Calculated properties

| Crystal | Case | Method | Remark | Pair potential V(r) at r = 0.2 Å [eV] | Pair potential V(r) at r = 0.25 Å [eV] | Pair potential V(r) at r = 0.3 Å [eV] | Pair potential V(r) at r = 0.35 Å [eV] | Pair potential V(r) at r = 0.4 Å [eV] | Pair potential V(r) at r = 0.45 Å [eV] |
|---|---|---|---|---|---|---|---|---|---|
| sodium–cadmium neutral-atom pair in isolation | lowest-lying state found, measured from the free-atom dissociation limit | scalar-relativistic CCSD(T) | not checked against measurements | 9639.1 | 5922.6 | 3893.3 | 2711.8 | 1949.8 | 1411.3 |